* CsRbK2Zn2O4 in Amm2: r²SCAN+D3(BJ) calculated Eg 2.30 eV